hydroxylated α-Al2O3(0001), with 15.3 bridging OH per nm², surface Al atom (bonded to 5 O; 1.4 Å below the adsorbate-free surface's top heavy atom) beside intact adsorbed BCl3, coverage 0.73 per nm² / HSE06 ΔSCF on r²SCAN+rVV10 geometries (remark: its lab check passed, but had no case like this; a bond of the surface opens) / XPS chemical shift of Al 2p3/2 from the substrate component 0.50 eV